First-principles data

A Ga atom (bonded to 2 C, and to N of the surface) of intact adsorbed GaEt3 on clean (0001) surface of β-Si3N4 (areal coverage of 0.67 per square nanometer) was studied in r2SCAN+rVV10 (remark: the surface is metastable, as it has a lower form; partly dissociated, with a bond stretched by over 18%; at best metastable, as a reacted form is lower), where its shortest bond length Ga-C equals 1.95 Å, its longest bond length Ga-C equals 2.00 Å, its bond length Ga-N (to the surface) equals 1.93 Å and its height above the adsorbate-free surface's top heavy atom equals 1.6 Å.